First-principles data

| Formula | Space group | System | Method | Remark | Result | measured |
|---|---|---|---|---|---|---|
| orthorhombic NbPt2Al3(110) surface | Pmc2_1 | thickness t = 11.2 Å | r²SCAN | - | density of states within about 0.2 eV of the Fermi level 0.493 states/eV per atom | - |
| triclinic SnGeSi2O8 | P1 | - | HSE | - | computed band gap 5.02 eV | - |
| W2S3Se | C2/m | sheet, 1 layer | PBE+D3(BJ) | doubtful | electron affinity 3.46 eV | - |
| rhombohedral Ag(11-20) surface | R-3m | thickness t = 4.3 Å | MEAM (force field) | - | surface energy 0.96 J/m² | Ag (Fm-3m): mean surface energy 1.14 J/m² (crystal-vapor) |